Simulation summary

* Rb2Se2O7 [C2/c]: r2SCAN meta-GGA formation energy -1.2 eV per atom
* Sc3S2Cl2 [R-3m]: r2SCAN meta-GGA formation energy -2.2 eV per atom
* FeF5 [I4/m]: r²SCAN+U formation energy -1.7 eV per atom
* Na2PtTe2 [Immm]: HSE06+D3 formation energy -0.6 eV per atom
* YCo4Sn3Sb9 [R3]: r²SCAN+rVV10 formation energy -0.2 eV per atom
* CsBa2Bi2O7 [I4/mmm]: DFT (PBEsol) formation energy -1.8 eV per atom
* LiMgMn2GeAs [P4mm]: r2SCAN meta-GGA formation energy -0.5 eV per atom
* YPd2Ga3 [P6/mmm]: r2SCAN meta-GGA formation energy -0.8 eV per atom